Calculated properties

MgVO3 (Cmcm)
functional: PBEsol+DMFT
maximum dynamically screened moment of a d shell in the paramagnetic state: 1.009 μB
maximum instantaneous local moment of a d shell: 1.585 μB

FePt4Pd4(110) (I4/mmm), 11.6 Å thick
functional: PBEsol+DMFT
maximum dynamically screened moment of a d shell in the paramagnetic state: 2.954 μB
maximum instantaneous local moment of a d shell: 3.080 μB